Calculated properties

BaAg$_2$SiTe$_4$ [I222, no. 23] was studied in r²SCAN+rVV10, where its electrons per atom (filled shells, Ag 4d) equals 9.9, its band centre from the Fermi level (filled shells, Ag 4d) equals -4.74 eV, its electrons per atom (filled shells, Ba 5p) equals 6.0, its band centre from the Fermi level (filled shells, Ba 5p) equals -14.34 eV, its electrons per atom (filled shells, Si 3p) equals 2.5 and its electrons per atom (filled shells, Te 5s) equals 1.8.
Within r2SCAN meta-GGA, LaIrIn$_4$Ga [P4/mmm, no. 123] is found to have an electrons per atom (filled shells, Ga 4p) of 1.9 and a band centre from the Fermi level (filled shells, Ga 4p) of -2.36 eV.
Ba4PN [P2/m] was studied in r²SCAN+rVV10, where its electrons per atom (filled shells, Ba 5p) equals 6.0, its band centre from the Fermi level (filled shells, Ba 5p) equals -14.08 eV, its electrons per atom (filled shells, P 3p) equals 4.8, its band centre from the Fermi level (filled shells, P 3p) equals -1.98 eV, its electrons per atom (filled shells, N 2p) equals 4.7 and its band centre from the Fermi level (filled shells, N 2p) equals -1.83 eV.
CsAg$_2$BiS$_3$ [P2$_1$/c, no. 14] was studied in r²SCAN+rVV10, where its electrons per atom (filled shells, Cs 5p) equals 6.0, its band centre from the valence band top (filled shells, Cs 5p) equals -8.30 eV, its electrons per atom (filled shells, Ag 4d) equals 9.8, its band centre from the valence band top (filled shells, Ag 4d) equals -3.42 eV, its electrons per atom (filled shells, Bi 6s) equals 2.0 and its band centre from the valence band top (filled shells, Bi 6s) equals -10.07 eV.
Within r²SCAN+rVV10, CaAgSb [P2$_1$/m, no. 11] is found to have an electrons per atom (filled shells, Ag 4d) of 9.9, a band centre from the valence band top (filled shells, Ag 4d) of -5.45 eV, an electrons per atom (filled shells, Sb 5s) of 1.7, a band centre from the valence band top (filled shells, Sb 5s) of -10.03 eV, an electrons per atom (filled shells, Sb 5p) of 4.6 and a band centre from the valence band top (filled shells, Sb 5p) of -2.98 eV.
Within r²SCAN+rVV10, C$_{14}$H$_{13}$AuCl$_2$N$_4$O$_2$ [P$\bar{1}$, no. 2] is found to have an electrons per atom (filled shells, N 2p) of 3.6, a band centre from the valence band top (filled shells, N 2p) of -4.63 eV, an electrons per atom (filled shells, H 1s) of 0.7, a band centre from the valence band top (filled shells, H 1s) of -5.69 eV, an electrons per atom (filled shells, Cl 3p) of 5.5 and a band centre from the valence band top (filled shells, Cl 3p) of -2.19 eV.
Within r²SCAN+rVV10, Tl$_2$AgYBr$_6$ [P2$_1$/c, no. 14] is found to have an electrons per atom (filled shells, Tl 6s) of 2.0, a band centre from the valence band top (filled shells, Tl 6s) of -3.40 eV, an electrons per atom (filled shells, Tl 6p) of 0.8, an electrons per atom (filled shells, Ag 4d) of 9.9, a band centre from the valence band top (filled shells, Ag 4d) of -1.90 eV and an electrons per atom (filled shells, Y 4d) of 1.7.
Within r²SCAN+rVV10, NaSbTeS [R3m, no. 160] is found to have an electrons per atom (filled shells, Sb 5s) of 1.9, a band centre from the valence band top (filled shells, Sb 5s) of -8.06 eV, an electrons per atom (filled shells, Sb 5p) of 2.5, an electrons per atom (filled shells, Te 5s) of 1.8, a band centre from the valence band top (filled shells, Te 5s) of -10.65 eV and an electrons per atom (filled shells, Te 5p) of 4.5.
La2Mg2Ag9In [C222] was studied in r2SCAN meta-GGA, where its electrons per atom (filled shells, In 5s) equals 1.4, its band centre from the Fermi level (filled shells, In 5s) equals -6.08 eV, its electrons per atom (filled shells, In 5p) equals 2.9 and its band centre from the Fermi level (filled shells, In 5p) equals -2.92 eV.
Within r²SCAN+rVV10, Tl$_2$PbCl$_8$ [C2/m, no. 12] is found to have an electrons per atom (filled shells, Tl 6s) of 1.1, a band centre from the valence band top (filled shells, Tl 6s) of -5.99 eV, an electrons per atom (filled shells, Tl 6p) of 1.3, an electrons per atom (filled shells, Pb 6s) of 2.0, a band centre from the valence band top (filled shells, Pb 6s) of -5.85 eV and an electrons per atom (filled shells, Pb 6p) of 1.2.
Within r2SCAN meta-GGA, CsAu$_5$Ga$_9$ [P6$_3$/mmc, no. 194] is found to have an electrons per atom (filled shells, Ga 4p) of 2.1 and a band centre from the Fermi level (filled shells, Ga 4p) of -3.91 eV.
SrTiNbIr$_2$ [I$\bar{4}$m2, no. 119] was studied in r2SCAN meta-GGA, where its electrons per atom (filled shells, Ti 3d) equals 2.8, its band centre from the Fermi level (filled shells, Ti 3d) equals -2.14 eV, its electrons per atom (filled shells, Nb 4d) equals 4.4, its band centre from the Fermi level (filled shells, Nb 4d) equals -2.53 eV, its electrons per atom (filled shells, Ir 5d) equals 8.0 and its band centre from the Fermi level (filled shells, Ir 5d) equals -3.24 eV.
Within r2SCAN meta-GGA, Ba$_2$SrCa$_3$ [Cmmm, no. 65] is found to have an electrons per atom (filled shells, Ba 5p) of 6.0 and a band centre from the Fermi level (filled shells, Ba 5p) of -14.54 eV.
L12 Fe$_3$Pt was studied in r2SCAN meta-GGA, where its electrons per atom (filled shells, Fe 3d) equals 6.6, its band centre from the Fermi level (filled shells, Fe 3d) equals -3.00 eV, its electrons per atom (filled shells, Pt 5d) equals 9.1 and its band centre from the Fermi level (filled shells, Pt 5d) equals -4.03 eV.
Within r²SCAN+U+rVV10, Cs$_2$NiBrCl$_6$ [I4/mmm, no. 139] is found to have an electrons per atom (filled shells, Cl 3p) of 5.5 and a band centre from the valence band top (filled shells, Cl 3p) of -1.89 eV.
CuAu-ordered CuInTe2 [P-4m2] was studied in r²SCAN+rVV10, where its electrons per atom (filled shells, Cu 3d) equals 9.8, its band centre from the valence band top (filled shells, Cu 3d) equals -2.26 eV, its electrons per atom (filled shells, In 5s) equals 1.2, its band centre from the valence band top (filled shells, In 5s) equals -6.45 eV, its electrons per atom (filled shells, In 5p) equals 1.7 and its electrons per atom (filled shells, Te 5s) equals 1.7.